First-principles data

Ra2PoF8 in Imm2 was studied in r2SCAN shifted to the HSE06 gap, where its direct absorption onset at α = 1 μm⁻¹ equals 6.65 eV, its calculated absorption threshold measured from the band-gap energy equals 0.19 eV, its direct absorption onset at α = 10 μm⁻¹ equals 6.67 eV, its direct contribution to the absorption coefficient at 589 nm equals 0.00 per μm and its ideal solar cell efficiency for a 0.5 μm thick absorber with direct absorption only equals 0.0 %.